{"compound": "LaRh2(100) (Fd-3m)/RbLaO2(10-14) (R-3m) interface", "method": "r2SCAN+rVV10", "remark": "this method failed a lab check: work of separation", "ideal work of separation [J m-2]": 1.20}
{"compound": "Ti3Al(0001) (P6_3/mmc)/Nb5Si3(101) (I4/mcm) interface", "method": "r2SCAN+rVV10", "ideal work of separation [J m-2]": 4.20, "minimum atom–atom distance between film and substrate [Å]": 2.60, "contact potential difference [eV]": 0.387}
{"compound": "InAs(110) (F-43m)/Dy2O3(110) (Ia-3) interface", "method": "r2SCAN+rVV10", "ideal work of separation [J m-2]": 0.674, "minimum atom–atom distance between film and substrate [Å]": 2.18, "interfacial dipole energy [eV]": 1.70}
{"compound": "Li(110) (Im-3m)/Cu(100) (Fm-3m) interface, coincidence cell 4", "method": "r2SCAN+rVV10", "ideal work of separation [J m-2]": 2.01, "minimum atom–atom distance between film and substrate [Å]": 2.46, "contact potential difference [eV]": -1.33}
{"compound": "NbTe2(20-1) (C2/m)/WSi2(001) (I4/mmm) interface", "method": "r2SCAN+rVV10", "ideal work of separation [J m-2]": 0.990, "minimum atom–atom distance between film and substrate [Å]": 2.61, "contact potential difference [eV]": 0.374}
{"compound": "P21/m ZrS3(001) on Pm-3m BaSnO3(110)", "method": "r2SCAN+rVV10", "ideal work of separation [J m-2]": 0.335, "minimum atom–atom distance between film and substrate [Å]": 2.73, "interfacial dipole energy [eV]": -0.135}
{"compound": "BeTe(100) (F-43m)/BaTiO3(100) (P4mm) interface, coincidence cell 2", "method": "r2SCAN+rVV10", "ideal work of separation [J m-2]": 1.74, "minimum atom–atom distance between film and substrate [Å]": 1.49, "interfacial dipole energy [eV]": 1.16}
{"compound": "BaTiO3(110) (P4mm)/CuInS2(101) (I-42d) interface, coincidence cell 2", "method": "r2SCAN+rVV10", "ideal work of separation [J m-2]": 0.880, "minimum atom–atom distance between film and substrate [Å]": 2.08, "interfacial dipole energy [eV]": -1.32}
{"compound": "Fm-3m LaSe(100) on Im-3m Ta(110)", "method": "r2SCAN+rVV10", "ideal work of separation [J m-2]": 1.89, "minimum atom–atom distance between film and substrate [Å]": 2.72, "contact potential difference [eV]": -2.65}
{"compound": "I4/mmm In(101) on P63/mmc Ti2GaC(0001)", "method": "r2SCAN+rVV10", "ideal work of separation [J m-2]": 3.28, "minimum atom–atom distance between film and substrate [Å]": 2.92, "contact potential difference [eV]": -0.882}
{"compound": "MgF2(110) (P4_2/mnm)/CdS(10-10) (P6_3mc) interface", "method": "r2SCAN+rVV10", "ideal work of separation [J m-2]": 0.793, "minimum atom–atom distance between film and substrate [Å]": 2.29, "interfacial dipole energy [eV]": 0.268}
{"compound": "Ta2B(101) (I4/mcm)/Nb2B3(010) (Cmcm) interface", "method": "r2SCAN+rVV10", "ideal work of separation [J m-2]": 4.07, "minimum atom–atom distance between film and substrate [Å]": 2.34, "contact potential difference [eV]": -0.505}
{"compound": "TaGe2(0001) (P6_222)/Ni(111) (Fm-3m) interface", "method": "r2SCAN+rVV10", "ideal work of separation [J m-2]": 3.90, "minimum atom–atom distance between film and substrate [Å]": 2.26, "contact potential difference [eV]": -0.472}
{"compound": "Al(111) (Fm-3m)/MoO2(100) (P2_1/c) interface", "method": "r2SCAN+rVV10", "ideal work of separation [J m-2]": 2.06, "minimum atom–atom distance between film and substrate [Å]": 1.80, "contact potential difference [eV]": -0.207}
{"compound": "ZrIr3(110) (Pm-3m)/BP(110) (F-43m) interface", "method": "r2SCAN+rVV10", "remark": "this method failed a lab check: work of separation", "ideal work of separation [J m-2]": 4.09}
{"compound": "TaN(100) (Fm-3m)/KBr(100) (Fm-3m) interface", "method": "r2SCAN+rVV10", "remark": "this method failed a lab check: work of separation", "ideal work of separation [J m-2]": 0.392}
{"compound": "Sb(0001) (R-3m)/Au(111) (Fm-3m) interface", "method": "r2SCAN+rVV10", "ideal work of separation [J m-2]": 1.10, "minimum atom–atom distance between film and substrate [Å]": 2.67, "contact potential difference [eV]": -0.827}
{"compound": "In(110) (I4/mmm)/W5Si3(110) (I4/mcm) interface", "method": "r2SCAN+rVV10", "ideal work of separation [J m-2]": 2.36, "minimum atom–atom distance between film and substrate [Å]": 2.84, "contact potential difference [eV]": -0.515}
{"compound": "CdS(10-10) (P6_3mc)/DyCl3(001) (Cmcm) interface", "method": "r2SCAN+rVV10", "ideal work of separation [J m-2]": 0.260, "minimum atom–atom distance between film and substrate [Å]": 2.70, "interfacial dipole energy [eV]": -0.322}
{"compound": "BaHBr(001) (P4/nmm)/BaHCl(001) (P4/nmm) interface", "method": "r2SCAN+rVV10", "ideal work of separation [J m-2]": 0.565, "minimum atom–atom distance between film and substrate [Å]": 3.32, "interfacial dipole energy [eV]": 0.518}
{"compound": "Re(0001) (P6_3/mmc)/MgTi2O5(001) (Cmcm) interface", "method": "r2SCAN+rVV10", "remark": "this method failed a lab check: work of separation", "ideal work of separation [J m-2]": 1.84}
{"compound": "stack of two TaSe2Br2 monolayers", "method": "r2SCAN+rVV10", "remark": "this method failed a lab check: work of separation", "W_sep [J m-2]": 0.238}
{"compound": "HfRu(110) (Pm-3m)/W(110) (Im-3m) interface", "method": "r2SCAN+rVV10", "ideal work of separation [J m-2]": 6.03, "minimum atom–atom distance between film and substrate [Å]": 2.76, "contact potential difference [eV]": -0.435}
{"compound": "CaAl4O7(110) (C2/c)/BiOF(001) (P4/nmm) interface", "method": "r2SCAN+rVV10", "ideal work of separation [J m-2]": 1.29, "minimum atom–atom distance between film and substrate [Å]": 1.75, "interfacial dipole energy [eV]": 0.190}
{"compound": "LaSn3(100) (Pm-3m)/TaN(100) (Fm-3m) interface", "method": "r2SCAN+rVV10", "ideal work of separation [J m-2]": 1.50, "minimum atom–atom distance between film and substrate [Å]": 2.57, "contact potential difference [eV]": 0.100}
{"compound": "Ca2ZnN2(001) (I4/mmm)/Cu2HgSiTe4(110) (I-42m) interface", "method": "r2SCAN+rVV10", "ideal work of separation [J m-2]": 0.808, "minimum atom–atom distance between film and substrate [Å]": 1.81, "interfacial dipole energy [eV]": -2.68}
{"compound": "P-3m1 SnS2(0001) on R-3c GaF3(0001)", "method": "r2SCAN+rVV10", "ideal work of separation [J m-2]": 0.0960, "minimum atom–atom distance between film and substrate [Å]": 2.95, "interfacial dipole energy [eV]": 0.0259}
{"compound": "MoP(10-10) (P-6m2)/LaCuO2(01-12) (R-3m) interface", "method": "r2SCAN+rVV10", "remark": "this method failed a lab check: work of separation", "ideal work of separation [J m-2]": 1.30}
{"compound": "Cu2WS4(001) (I-42m)/Si(100) (Fd-3m) interface", "method": "r2SCAN+rVV10", "ideal work of separation [J m-2]": 0.978, "minimum atom–atom distance between film and substrate [Å]": 2.29, "interfacial dipole energy [eV]": 0.387}
{"compound": "PdSi(111) (Pnma)/Ag2F(01-11) (P-3m1) interface", "method": "r2SCAN+rVV10", "ideal work of separation [J m-2]": 1.83, "minimum atom–atom distance between film and substrate [Å]": 1.68, "contact potential difference [eV]": 0.159}
{"compound": "ZrNi3(10-10) (P6_3/mmc)/CuTe(001) (Pmmn) interface", "method": "r2SCAN+rVV10", "ideal work of separation [J m-2]": 1.57, "minimum atom–atom distance between film and substrate [Å]": 2.47, "contact potential difference [eV]": -0.713}
{"compound": "R-3m TlErS2(0001) on F-43m GaAs(111)A, fit 2", "method": "r2SCAN+rVV10", "ideal work of separation [J m-2]": 0.307, "minimum atom–atom distance between film and substrate [Å]": 2.84, "interfacial dipole energy [eV]": -0.219}